We ran harmonic transition-state theory on optB88-vdW//rev-vdW-DF2 on CH2CHCCH2O(ads) → CHCHCCH2O(ads) + H(ads) on the Ru(10-11) surface (remark: the same calculation in rev-vdW-DF2 missed its lab check on barriers) and found that its log10 of the forward rate constant in s⁻¹ (200 °C) is 10.9, its log10 of the forward rate constant in s⁻¹ (300 °C) is 11.4, its log10 of the forward rate constant in s⁻¹ (400 °C) is 11.7 and its log10 of the backward rate constant in s⁻¹ (300 °C, per site at unit coverages) is 8.4.
We ran harmonic transition-state theory on RPBE//rev-vdW-DF2 on the dissociation of Mo(acac)2* into Mo(CH3C(O)CHC(CH2)O)(acac)* and H* on the Mo(321) surface (acac: acetylacetonate) and found that its log10 of the forward rate constant in s⁻¹ (200 °C) is 13.0, its log10 of the forward rate constant in s⁻¹ (300 °C) is 13.1, its log10 of the forward rate constant in s⁻¹ (400 °C) is 13.1 and its log10 of the backward rate constant in s⁻¹ (300 °C, per site at unit coverages) is 5.3.
When Ir(CH2CHCH2)(CH2CHCH)* → Ir(CH2CHCH2)* + CH2CHCH* on Ir(211) is calculated with harmonic transition-state theory on optB88-vdW//rev-vdW-DF2 (remark: the same calculation in rev-vdW-DF2 missed its lab check on barriers), the log10 of the forward rate constant in s⁻¹ (200 °C) is 8.2, the log10 of the forward rate constant in s⁻¹ (300 °C) is 9.1, the log10 of the forward rate constant in s⁻¹ (400 °C) is 9.7 and the log10 of the backward rate constant in s⁻¹ (300 °C, per site at unit coverages) is 5.5.
When the reaction OH* → H* + O* on Rh(111) precovered with 11.9 O per nm² (1.01 nm² cell) is calculated with harmonic transition-state theory on rev-vdW-DF2 (remark: this method missed its lab check on clean surfaces' barriers), the log10 of the forward rate constant in s⁻¹ (200 °C) is -1.2, the log10 of the forward rate constant in s⁻¹ (300 °C) is 1.3, the log10 of the forward rate constant in s⁻¹ (400 °C) is 3.1 and the log10 of the backward rate constant in s⁻¹ (300 °C, per site at unit coverages) is 6.1.
When the reaction HCl* → Cl* + H* on Si-terminated tetragonal MoSi2(112) precovered with 3.2 CH per nm² (slab cell with a surface area of 1.24 nm²) is calculated with harmonic transition-state theory on r2SCAN+rVV10//rev-vdW-DF2 (remark: the same calculation in rev-vdW-DF2 missed its lab check on clean surfaces' barriers), the log10 of the forward rate constant in s⁻¹ (200 °C) is 11.5, the log10 of the forward rate constant in s⁻¹ (300 °C) is 11.5, the log10 of the forward rate constant in s⁻¹ (400 °C) is 11.5 and the log10 of the backward rate constant in s⁻¹ (300 °C, per site at unit coverages) is -7.5.
When the reaction AlCl4* → AlCl3* + Cl* on Al/Co-terminated CoAl(110) is calculated with harmonic transition-state theory on RPBE//rev-vdW-DF2 (remark: a bond is so stretched that an adsorbate may be little more than its pieces; the barrier may be too low, as DFT didn't follow the whole path), the log10 of the forward rate constant in s⁻¹ (200 °C) is 8.1, the log10 of the forward rate constant in s⁻¹ (300 °C) is 8.9 and the log10 of the forward rate constant in s⁻¹ (400 °C) is 9.4.
We ran harmonic transition-state theory on r2SCAN+rVV10//rev-vdW-DF2 on the reaction N(CH3)3* → CH3N(CH2)CH3* + H* on Pt(111) (remark: the same calculation in rev-vdW-DF2 missed its lab check on barriers) and found that its log10 of the forward rate constant in s⁻¹ (200 °C) is 7.1, its log10 of the forward rate constant in s⁻¹ (300 °C) is 8.5, its log10 of the forward rate constant in s⁻¹ (400 °C) is 9.5, its log10 of the backward rate constant in s⁻¹ (300 °C, per site at unit coverages) is 5.1 and its log10 of the reaction probability per collision from the gas (300 °C) is 0.0.
When the surface reaction TiCl4* + H* → TiCl3* + HCl* on the Si-terminated (111) surface of C54 TiSi2 is calculated with harmonic transition-state theory on r2SCAN+rVV10//rev-vdW-DF2 (remark: the same calculation in rev-vdW-DF2 missed its lab check on barriers), the log10 of the forward rate constant in s⁻¹ (200 °C, per site at unit coverages) is -0.5, the log10 of the forward rate constant in s⁻¹ (300 °C, per site at unit coverages) is 1.9, the log10 of the forward rate constant in s⁻¹ (400 °C, per site at unit coverages) is 3.6 and the log10 of the backward rate constant in s⁻¹ (300 °C, per site at unit coverages) is 9.2.
We ran harmonic transition-state theory on r2SCAN+rVV10//rev-vdW-DF2 on the surface reaction Ti(CH3)Br3(ads) + H(ads) → TiBr3(ads) + CH4(ads) on γ-TiAl(110), Al-terminated (remark: the same calculation in rev-vdW-DF2 missed its lab check on barriers; a much lower path may exist; the slab's lower magnetic state isn't used) and found that its log10 of the forward rate constant in s⁻¹ (200 °C, per site at unit coverages) is -3.1, its log10 of the forward rate constant in s⁻¹ (300 °C, per site at unit coverages) is -0.2 and its log10 of the forward rate constant in s⁻¹ (400 °C, per site at unit coverages) is 1.8.
We ran harmonic transition-state theory on RPBE//rev-vdW-DF2 on CO2(ads) → CO(ads) + O(ads) on ε-TaN(10-11) (N termination) and found that its log10 of the forward rate constant in s⁻¹ (200 °C) is 12.0, its log10 of the forward rate constant in s⁻¹ (300 °C) is 12.2, its log10 of the forward rate constant in s⁻¹ (400 °C) is 12.4, its log10 of the backward rate constant in s⁻¹ (300 °C, per site at unit coverages) is 4.3 and its log10 of the reaction probability per collision from the gas (300 °C) is 0.0.
When the reaction Al(C2H5)(acac)* → Al(acac)* + C2H5* on Al/Ni-terminated NiAl(110) (acac: acetylacetonate) is calculated with harmonic transition-state theory on optB88-vdW//rev-vdW-DF2 (remark: the same calculation in rev-vdW-DF2 missed its lab check on barriers), the log10 of the forward rate constant in s⁻¹ (200 °C) is 3.2, the log10 of the forward rate constant in s⁻¹ (300 °C) is 4.8, the log10 of the forward rate constant in s⁻¹ (400 °C) is 5.9 and the log10 of the backward rate constant in s⁻¹ (300 °C, per site at unit coverages) is 10.2.
When the reaction Ti(N(CH3)2)N* → Ti(N(CH3)2)* + N* on N/Ti-terminated TiN(100) is calculated with harmonic transition-state theory on optB88-vdW//rev-vdW-DF2 (remark: the same calculation in rev-vdW-DF2 missed its lab check on barriers), the log10 of the forward rate constant in s⁻¹ (200 °C) is -21.2, the log10 of the forward rate constant in s⁻¹ (300 °C) is -15.1, the log10 of the forward rate constant in s⁻¹ (400 °C) is -10.8 and the log10 of the backward rate constant in s⁻¹ (300 °C, per site at unit coverages) is 11.8.